compound, space group, system, theory, remark, result
Sr2SiS4, Ama2, -, PBEsol, -, cell volume per atom 24.5 Å3/atom
ZnN6, "C2, #5", -3% biaxial strain in the (001) plane, HSE06, -, first-shell N bond distance (max.) 1.217 Å
Ti9Al3CN2, "P-3m1, #164", -, r2SCAN, -, cell volume per atom 14.1 Å3/atom
Sr4SbNBr2, "P21/m, #11", -, r2SCAN, -, cell volume per atom 31.7 Å3/atom
ZnBr2 (zinc dibromide), -, free-standing 2D crystal, r2SCAN, -, ionization energy 7.39 eV
CCl3F3Si, C2/m, -, r2SCAN+D3(BJ), doubtful, hole eff. mass (directional harmonic avg.) 2.684 mₑ
HgZn3Se3Te, "R3m, #160", -, PBEsol, -, cell volume per atom 25.3 Å3/atom
SnVF5, Immm, spins alternating (001) planes, PBEsol, -, cell volume per atom 16.0 Å3/atom
FeCo6Ga3, "P21/m, #11", +1.5% uniaxial strain along [100], r2SCAN, -, "mean density of states in a window of roughly ±0.4 eV centred on E_F 0.488 states/eV per atom; spin polarisation near the Fermi level -30.44 %; max. atomic spin moment m_s 3.062 Bohr magnetons; ΔE vs. the undeformed cell 1.933 meV per atom; uniaxial stress (+ tensile, − compressive) 3.429 GPa"
In2AlSe4, "I-42m, #121", -, MS-PBEl, -, cell volume per atom 30.9 Å3/atom
K3Ag3SbAs, R3m, at 6 GPa, PBEsol, -, E_onset (α = 10 μm⁻¹) 1.465 eV; reflectivity at 589 nm 49.71 %; n(589 nm) 4.044; imaginary refractive index (589 nm) 2.593; n(193 nm) 1.193; imaginary refractive index (193 nm) 1.217
N3Cl (chlorine azide), "Cmc21, #36", at 4 GPa, r2SCAN+D3(BJ), -, hole eff. mass (directional harmonic avg.) 5.404 mₑ
Ni3AgCu4, "P2/m, #10", -, r2SCAN, doubtful: it includes the strain energy of another functional's geometry, ΔE_f 0.12 eV per atom
Ca2Ti2As2OCl2, "I4/mmm, #139", +1.5% biaxial strain in the (001) plane, PBEsol, -, mean density of states in a window of roughly ±0.2 eV centred on E_F 0.523 states/eV per atom; max. atomic spin moment m_s 0.003 Bohr magnetons; ΔE vs. the undeformed cell 5.300 meV per atom; mean in-plane stress (negative in compression) 3.010 GPa
PrVO3, "Pm-3m, #221", -, PBEsol+U+SOC, -, computed bandgap energy 0.00 eV
SnBiAs2, "R3m, #160", -, rVV10, -, mass per unit volume 6.912 g/cm³; mean nearest-neighbour distance 2.830 Å; a 4.125 Å; c lattice constant 23.35 Å; mean distance d_avg of the 3 nearest atoms from the Bi site 2.869 Å
CdSn2ZnO4, "Imm2, #44", -, HSE06, -, computed bandgap energy 1.36 eV
TiVB2, "Amm2, #38", -, TM, -, cell volume per atom 9.7 Å3/atom
Ag3SbTe4, "C2/m, #12", -, PET-MAD-S 1.6 (machine-learned potential), -, cell volume per atom 27.2 Å3/atom
Sr5CaO6, "C2/m, #12", "-3% biaxial strain in the (010) plane, other dimensions held", HSE06, -, computed bandgap energy 4.72 eV
SiC2N4, "Pn-3m, #224", -, mBJ, -, conduction-band effective mass 1.41 mₑ
Hf4MnCu, "P4/mmm, #123", -, PBEsol, -, cell volume per atom 17.7 Å3/atom
Ge3Sn8C, "P3m1, #156", -, GFN1-xTB (tight binding), doubtful: it relaxed to a cell whose proportions differ from the given one's by over 8%, elastic stiffness constant C44 10.77 GPa; polycrystalline Poisson's ratio ν (Hill average) 0.421; isotropic aggregate V_P 3.800 km/s; polycrystalline shear wave velocity 1.407 km/s; θ_D from elastic constants 158.2 K
RaCrS2, "P4/nmm, #129", +1.5% biaxial strain in the (001) plane, r2SCAN, -, cell volume per atom 26.1 Å3/atom
YScTl2S4, "P2/m, #10", -, PBEsol, -, cell volume per atom 23.7 Å3/atom
LaCuZn2Si, "Imm2, #44", -, mBEEF, -, computed bandgap energy 0.00 eV
WCr10, C2/m, -, r2SCAN-L, -, mean density of states in a window of roughly ±0.4 eV centred on E_F 0.760 states/eV per atom
V8Ta, "I4/mmm, #139", "+1.5% biaxial strain in the (001) plane, other dimensions held", r2SCAN, -, computed bandgap energy 0.00 eV
LiLa2FeO6, "R-3, #148", -2% biaxial strain in the (11-20) plane, r2SCAN, not the ground state; doubtful, conduction-band effective mass 1.45 mₑ
SrLiBi, "P-6m2, #187", -, MS-PBEl, -, computed bandgap energy 0.30 eV
Mo2IrAg2Pt3, "Pmm2, #25", -, r2SCAN, -, mass per unit volume 15.92 g/cm³; mean nearest-neighbour distance 2.754 Å; a 2.754 Å; b-axis length 4.552 Å; c lattice constant 9.860 Å; mean distance d_avg of the 12 nearest atoms from the Ag site 2.798 Å
La3SiN, "Cmcm, #63", -, MACE-MPA-0 (machine-learned potential), doubtful: it relaxed to a cell whose proportions differ from the given one's by over 8%, ΔE_f -0.87 eV per atom